amorphous HfO2 film surface with an areal OH density of 6.7/nm², reaction [C8H17O3P]H* + HfCp(NMe2)3 → [C8H17O3P]Hf(C5H5)(NMe2)2* + HNMe2 (HfCp(NMe2)3 = (cyclopentadienyl)tris(dimethylamido)hafnium) at a full inhibitor layer of octylphosphonic acid (bound by OctPO3H2 + OH* → PC8H17O3* + H* + H2O; 5.0 per nm²), lateral cell area 1.19 nm², under 10 Pa of gas; transition-state theory on rev-vdW-DF2//r2SCAN+rVV10 (remark: not checked against measurements; from a constrained structure, not a true saddle; one patch of a glass that a learned potential made; the reference layer relaxed to a lower form; with estimated vibrations); Arrhenius activation energy of the reaction from the adsorbed state (250 °C): 8.10 eV; log10 of the rate constant of the reaction from the adsorbed state in s⁻¹ (250 °C): -69.9; log10 of the reaction probability per collision (250 °C): -84.6
a-SiO2 surface terminated by 4.1 Si-CH3 nm⁻², reaction RuCp2 → Ru(C5H5)* + C5H5* (opening one of the surface's Si-O bonds; RuCp2 = bis(cyclopentadienyl)ruthenium), lateral cell area 1.45 nm², under 10 Pa of gas; transition-state theory on ωB97M-V//r2SCAN+rVV10 (remark: r2SCAN+rVV10 missed its lab check on sticking probabilities; may include the release of crowding strain; one patch of a glass that a learned potential made; the saddle may be that of another motion; the slab may have a lower form); Arrhenius activation energy of the reaction from the adsorbed state (250 °C): 4.62 eV; log10 of the rate constant of the reaction from the adsorbed state in s⁻¹ (250 °C): -32.1; log10 of the reverse rate constant in s⁻¹ (250 °C): 10.1; log10 of the forward rate per site in s⁻¹, ignoring the reverse reaction (250 °C): -39.3
Cu(111) (clean surface), reaction [C2H3O2]* + Ru(PhEt)(Et-chd) → [C2H3O2]Ru(PhEt)* + Et-chd (Ru(PhEt)(Et-chd) = (1-ethyl-1,4-cyclohexadiene)(ethylbenzene)ruthenium) at a full inhibitor layer of acetic acid (bound by AcOH → C2H3O2* + ½ H2; 6.7 per nm²), less one molecule per cell,, lateral cell area 1.48 nm², under 10 Pa of gas; transition-state theory on r2SCAN+rVV10 (remark: not checked against measurements; from a constrained structure, not a true saddle; the products lie above the transition state; with estimated vibrations); Arrhenius activation energy of the reaction from the adsorbed state (250 °C): 1.42 eV; log10 of the prefactor of the reaction from the adsorbed state in s⁻¹ (250 °C): 15.9; log10 of the rate constant of the reaction from the adsorbed state in s⁻¹ (250 °C): 2.2; log10 of the reaction probability per collision (250 °C): -15.5